Calculations on Ga<sub>2</sub>PtCoO<sub>6</sub> (R3) with r2SCAN+U yield a calculated smallest valence-to-conduction band separation at the same k-point of 2.20 eV. With r2SCANh, we obtain for NdCN<sub>2</sub>F (P-6m2) (remark: 4f levels left out) a calculated smallest valence-to-conduction band separation at the same k-point of 4.02 eV. Calculations on CaZn2Cl6 (P-31m) with HSE06 yield a calculated smallest valence-to-conduction band separation at the same k-point of 5.89 eV. With HSE06, we obtain for Y<sub>3</sub>CaNa<sub>3</sub>Te<sub>7</sub> (R3m) a calculated smallest valence-to-conduction band separation at the same k-point of 1.67 eV and a calculated band-gap energy (incl. SOC) of 0.73 eV. With r2SCANh, we obtain for LiAgMgSiS4 (Pc) a calculated smallest valence-to-conduction band separation at the same k-point of 4.05 eV and a crystallographic density D<sub>x</sub> of 2.94 g/cm3. Calculations on PAt<sub>3</sub>O<sub>4</sub> (P2/c) with r2SCAN+rVV10 yield a calculated smallest valence-to-conduction band separation at the same k-point of 0.91 eV. Calculations on NiGeWO6 (P3c1) with r2SCAN+U yield a calculated smallest valence-to-conduction band separation at the same k-point of 3.26 eV. Calculations on V<sub>3</sub>O<sub>4</sub> (I4<sub>1</sub>/amd) with HSE06 yield a calculated smallest valence-to-conduction band separation at the same k-point of 1.43 eV, a crystallographic density D<sub>x</sub> of 4.83 g/cm3 and an energy above the lowest-energy combination of other phases of 4 meV atom⁻¹. With r²SCAN, we obtain for La<sub>2</sub>Sr<sub>2</sub>O<sub>5</sub> (C2/m) a calculated smallest valence-to-conduction band separation at the same k-point of 3.71 eV. Calculations on RhGa<sub>3</sub>O<sub>6</sub> (R3) with HSEsol yield a calculated smallest valence-to-conduction band separation at the same k-point of 4.10 eV, a calculated band-gap energy (incl. SOC) of 3.82 eV, a crystallographic density D<sub>x</sub> of 7.04 g/cm3 and an energy above the lowest-energy combination of other phases of 31 meV atom⁻¹. Calculations on K2NiF4-type HfSr<sub>2</sub>O<sub>4</sub> with PBE0 yield a calculated smallest valence-to-conduction band separation at the same k-point of 6.20 eV, a crystallographic density D<sub>x</sub> of 6.51 g/cm3 and an energy above the lowest-energy combination of other phases of 25 meV atom⁻¹. Calculations on CaAl4As4S (Pmn21) with r²SCAN yield a calculated smallest valence-to-conduction band separation at the same k-point of 1.61 eV. Calculations on NiBe<sub>4</sub>O<sub>5</sub> (Pmn2<sub>1</sub>) with r2SCAN+U yield a calculated smallest valence-to-conduction band separation at the same k-point of 2.74 eV. With HSE06, we obtain for YMn2CmO3Se2 (C222) a calculated smallest valence-to-conduction band separation at the same k-point of 2.90 eV, a crystallographic density D<sub>x</sub> of 6.85 g/cm3 and an energy above the lowest-energy combination of other phases of 60 meV atom⁻¹. Calculations on NiRb<sub>3</sub>O<sub>2</sub> (P4<sub>1</sub>2<sub>1</sub>2) with HSE06 yield a calculated smallest valence-to-conduction band separation at the same k-point of 2.77 eV. Calculations on RbSbO<sub>3</sub> (Pn-3) with HSE06 yield a calculated smallest valence-to-conduction band separation at the same k-point of 3.62 eV. Calculations on HfInAuF<sub>6</sub> (P-42m) with r²SCAN yield a calculated smallest valence-to-conduction band separation at the same k-point of 1.34 eV. Calculations on Fe<sub>17</sub>CoMg<sub>6</sub>O<sub>31</sub>N (P1) with HSE06 yield a calculated smallest valence-to-conduction band separation at the same k-point of 2.07 eV. Calculations on rock-salt ScN (Fm-3m) with r²SCAN yield a calculated smallest valence-to-conduction band separation at the same k-point of 1.29 eV. Experiment gives it a smallest direct gap of 2.1 eV (rock-salt). With r²SCAN, we obtain for ordered Ba<sub>0.4</sub>Ca<sub>0.6</sub>O (R-3m) a calculated smallest valence-to-conduction band separation at the same k-point of 3.04 eV. With HSE06, we obtain for Ti<sub>2</sub>Sc<sub>2</sub>O<sub>7</sub> (C2/m) a calculated smallest valence-to-conduction band separation at the same k-point of 4.38 eV. With r²SCAN, we obtain for Cr<sub>4</sub>B (P6<sub>3</sub>mc) a calculated smallest valence-to-conduction band separation at the same k-point of 0.32 eV. With HSE06, we obtain for Ca2MgZnAs2Cl2 (P21/m) a calculated smallest valence-to-conduction band separation at the same k-point of 1.97 eV, a crystallographic density D<sub>x</sub> of 3.08 g/cm3 and an energy above the lowest-energy combination of other phases of 18 meV atom⁻¹. With r2SCAN+U, we obtain for MoNaO<sub>2</sub> (R-3m) a calculated smallest valence-to-conduction band separation at the same k-point of 3.65 eV.